Computed values

We ran r2SCAN on tetragonal LaIrPN (space group P4/nmm) and found that its electrons per atom (filled shells, P 3p) is 2.7, its band centre from the Fermi level (filled shells, P 3p) is -6.59 eV, its electrons per atom (filled shells, N 2p) is 4.0 and its band centre from the Fermi level (filled shells, N 2p) is -4.76 eV.
When tetragonal ScTiNb (space group P4/nmm) is calculated with r2SCAN, the electrons per atom (filled shells, Sc 3d) is 1.8, the band centre from the Fermi level (filled shells, Sc 3d) is -0.86 eV, the electrons per atom (filled shells, Ti 3d) is 2.8, the band centre from the Fermi level (filled shells, Ti 3d) is -1.05 eV, the electrons per atom (filled shells, Nb 4d) is 4.4 and the band centre from the Fermi level (filled shells, Nb 4d) is -1.68 eV.
When tetragonal Na2PaCl6 (space group P4_2/mnm) is calculated with r²SCAN+rVV10, the electrons per atom (filled shells, Pa 6d) is 2.1, the electrons per atom (filled shells, Pa 5f) is 1.8, the band centre from the valence band top (filled shells, Pa 5f) is -1.59 eV, the electrons per atom (filled shells, Cl 3p) is 5.4 and the band centre from the valence band top (filled shells, Cl 3p) is -4.01 eV.
When trigonal Rb3N2F9 (space group P321) is calculated with r²SCAN+rVV10, the electrons per atom (filled shells, Rb 4p) is 6.0, the band centre from the valence band top (filled shells, Rb 4p) is -7.83 eV, the electrons per atom (filled shells, N 2p) is 2.2, the band centre from the valence band top (filled shells, N 2p) is -7.87 eV, the electrons per atom (filled shells, F 2p) is 5.3 and the band centre from the valence band top (filled shells, F 2p) is -3.74 eV.
When trigonal Ca10(AsO4)6Se (space group P-3) is calculated with r2SCAN, the electrons per atom (filled shells, As 4s) is 0.5, the band centre from the valence band top (filled shells, As 4s) is -8.99 eV, the electrons per atom (filled shells, As 4p) is 1.2, the band centre from the valence band top (filled shells, As 4p) is -5.56 eV, the electrons per atom (filled shells, O 2p) is 5.1 and the band centre from the valence band top (filled shells, O 2p) is -3.26 eV.
When orthorhombic Rb2NiCrSe4 (space group Fddd) is calculated with r²SCAN+rVV10, the electrons per atom (filled shells, Rb 4p) is 6.0, the band centre from the valence band top (filled shells, Rb 4p) is -11.00 eV, the electrons per atom (filled shells, Ni 3d) is 8.6, the band centre from the valence band top (filled shells, Ni 3d) is -2.45 eV, the electrons per atom (filled shells, Cr 3d) is 5.0 and the band centre from the valence band top (filled shells, Cr 3d) is -2.45 eV.
When orthorhombic BaPt2Ge (space group Pnma) is calculated with r2SCAN, the electrons per atom (filled shells, Ba 5p) is 6.0, the band centre from the Fermi level (filled shells, Ba 5p) is -13.53 eV, the electrons per atom (filled shells, Pt 5d) is 9.2, the band centre from the Fermi level (filled shells, Pt 5d) is -3.19 eV, the electrons per atom (filled shells, Ge 4s) is 1.5 and the band centre from the Fermi level (filled shells, Ge 4s) is -9.26 eV.
We ran r²SCAN+U+rVV10 on rhombohedral Na2Mn3Br8 (space group R-3m) and found that its electrons per atom (filled shells, Mn 3d) is 5.2, its band centre from the valence band top (filled shells, Mn 3d) is -3.21 eV, its electrons per atom (filled shells, Br 4p) is 5.6 and its band centre from the valence band top (filled shells, Br 4p) is -2.02 eV.
We ran r²SCAN+rVV10 on NbP4S10Cl5 (space group P-1) and found that its electrons per atom (filled shells, Nb 4d) is 3.5, its electrons per atom (filled shells, P 3p) is 2.8, its electrons per atom (filled shells, S 3p) is 4.4, its band centre from the valence band top (filled shells, S 3p) is -2.50 eV, its electrons per atom (filled shells, Cl 3p) is 5.3 and its band centre from the valence band top (filled shells, Cl 3p) is -3.01 eV.
When orthorhombic Ni4GeSi (space group Pnma) is calculated with r2SCAN, the electrons per atom (filled shells, Si 3p) is 3.1 and the band centre from the Fermi level (filled shells, Si 3p) is -4.83 eV.
We ran r²SCAN+rVV10 on GdYO2Br2 (space group P4mm) and found that its electrons per atom (filled shells, Gd 5d) is 1.3, its band centre from the valence band top (filled shells, Gd 5d) is -2.44 eV, its electrons per atom (filled shells, Gd 4f) is 7.1, its band centre from the valence band top (filled shells, Gd 4f) is -2.60 eV, its electrons per atom (filled shells, Y 4d) is 1.2 and its band centre from the valence band top (filled shells, Y 4d) is -2.43 eV.
When orthorhombic La2YAg (space group Imm2) is calculated with r2SCAN, the electrons per atom (filled shells, Ag 4d) is 9.7 and the band centre from the Fermi level (filled shells, Ag 4d) is -4.98 eV.